Ga4PAs3 (Pc), +1% biaxial strain in the (010) plane / PW91 (remark: doubtful: the gap is so narrow that the bands may be inverted) / m_e* 0.02 m_e [expt.: GaP0.25As0.75 (alloy, F-43m): electron mass 0.15 m_e (5.7e+18 carriers per cm³, 300 K, n-type, reflectivity and Faraday rotation)]
B2 YRh / PET-OMat-S (machine-learned potential) / B_0 107 GPa
monoclinic ZrNb2PdSi4 (Pm) / GGA-PBEsol / average distance from the Pd site to its 7 nearest neighbors 2.599 angstrom
orthorhombic Pb2TiSnO6 (Pmm2), under 4 GPa pressure / MACE-MPA-0 (machine-learned potential) / cell volume per atom 13.2 Å^3/atom